1. Ca₄Ga₂Ge₅ (space group P2/m): r²SCAN mean interband ε2 from 800 to 2500 nm 23
2. Er₂Cu(SO₄)₂(TeO₃)₂ (space group P-1): r²SCAN net moment without 4f moments 0.00 μB per formula unit
3. Ca₃PtAl₃Sn₂ (space group P-62m): r²SCAN mean Bader charge (Ca) 1.34 e, mean Bader charge (Pt) -3.31 e, mean Bader charge (Al) 0.98 e, mean Bader charge (Sn) -1.82 e
4. YHfZn₄ (space group Pmmm): r²SCAN mean Bader charge (Y) 1.57 e, mean Bader charge (Hf) 1.37 e, mean Bader charge (Zn) -0.74 e
5. LaCeAl₂O₆ (space group P4/mmm): HSE06 calculated band gap 3.32 eV
6. YAg₃Te₃ (space group R-3): r²SCAN+rVV10 volume 27.1 Å³ per atom
7. FeScIn₂O₆ (space group R3): r²SCAN+U mean Bader basin volume (Fe) 7.9 Å³, mean Bader basin volume (Sc) 8.4 Å³, mean Bader basin volume (In) 12.0 Å³, mean Bader basin volume (O) 13.0 Å³
8. Ti₃TaIr₁₂ (space group P4/mmm): r²SCAN field gradient Vzz (Ta) -1.46 ×10²¹ V/m², field gradient's asymmetry (Ta) 0.00, quadrupole coupling size (Ta) 112 MHz, highest NQR line (Ta) 24.0 MHz
9. SrBi2O4 (space group I41): r²SCAN mean electron mass 0.88 electron masses
10. Y₂FeB (space group R3m): r²SCAN+rVV10 permittivity at 633 nm (ε1) -1.2, permittivity at 633 nm (ε2) 18
11. FeRhAl₂ (space group P4/mmm): r²SCAN mean Bader charge (Fe) -1.30 e, mean Bader charge (Rh) -2.27 e, mean Bader charge (Al) 1.78 e
12. Sr₂RhZn₃Ga₄ (space group P-4m2): r²SCAN reflectance (450 nm) 52 %, reflectance (550 nm) 62 %, reflectance (633 nm) 71 %, reflectance (650 nm) 72 %